According to LDA, FeRu$_{6}$Sb (space group P4/mmm) (on the lattice of FeNi6Sb) has a mean density of states in a window of roughly ±0.2 eV centred on E$_{F}$ of 0.792 states/eV per atom.
At the r²SCAN level, NiPd$_{2}$CuSn$_{4}$ (space group C2/m) shows a mean density of states in a window of roughly ±0.2 eV centred on E$_{F}$ of 0.446 states/eV per atom.